Simulation summary

rVV10 run on La2SbF2Cl (P4mm) (remark: doubtful: the gap is so narrow that the bands may be inverted) finished: average electron effective mass = 0.15 m_0
GGA-PBE run on Ga5PAs4 (R3m) finished: average electron effective mass = 0.03 m_0
mBJ run on MgIr2O4 (Fd-3m), +1% biaxial strain in the (001) plane (remark: doubtful) finished: average electron effective mass = 0.76 m_0
GGA-PBEsol run on Al2PAs (#160) finished: average electron effective mass = 0.31 m_0
GGA-PBEsol run on Cd6S5Se (Cm) finished: average electron effective mass = 0.11 m_0
GGA-PBEsol run on SnTi3S8 (P-4), on the lattice of SnTi3Se8 finished: average electron effective mass = 2.78 m_0
r²SCAN run on γ-copper(I) iodide finished: average electron effective mass = 0.18 m_0; vs lab value: electron mass 0.33 m_e
PBE+D3(BJ) run on Mg3ZnO4 (#65) finished: average electron effective mass = 0.30 m_0
LDA run on MnZnO3 (R32), +3% biaxial strain in the (0001) plane, other dimensions held (remark: doubtful) finished: average electron effective mass = 3.16 m_0
TASK run on AlGaAs2 (#115), at the lattice parameters of AlGaP2 finished: average electron effective mass = 0.40 m_0
r²SCAN run on W3MoS12 (P4) finished: average electron effective mass = 0.79 m_0
LDA run on GaAl5P6 (#8) (remark: doubtful) finished: average electron effective mass = 0.33 m_0